We ran HSE06 on Cl on C's site next to vanadium (V, which isn't a vacancy) on Si's site in 4H-SiC (P63mc) (on the quasi-cubic site of C and the quasi-cubic site of Si, net spin 3 μB at charge +1 and 2 μB at charge 0) (remark: the spin is unsure; depends on the cell's size; such barriers missed their lab check, and real ones can be far lower) and found that its classical capture barrier from the configuration-coordinate curves (electron capture at charge +1) is 0.07 eV and its Marcus capture barrier (electron capture at charge +1) is 0.01 eV.